Computed values

Formula; System; Method; Bond distance from copper to the nearest carboxyl oxygen of the ligand [Å]; Longest bonded Cu–O(carboxy) distance [Å]; Bond length from Cu to the ligand's alcohol OH [Å]; Copper–water bond length [Å]
Cu(C6H5O7)(H2O)²⁻ (aq); "roughly tetrahedral, singlet, ligand bound by 1 alcohol OH and 2 carboxyl O, protonated at coordinated alcohol O; ligand, in any protonation state: citrate"; B3LYP-D4/C-PCM with no outer waters; 2.052; 2.189; 2.269; 2.016